{"compound": "Al₂O₃ (amorphous, bare surface)", "system": "surface Al atom (bonded to 3 O, and to Cl of the adsorbate; 0.1 Å below the adsorbate-free surface's top heavy atom) beside reacted HCl (split into Cl (on Al) and H (on O)), adsorbed at a surface density of 0.90 × 10¹⁴ per cm²", "method": "PBEsol ΔSCF on r²SCAN+rVV10 geometries", "remark": "its lab check passed, but had no case like this; one small patch, and a learned potential made the glass; other products may be lower", "ΔEB(Al 2p3/2) relative to the substrate line [eV]": -0.03}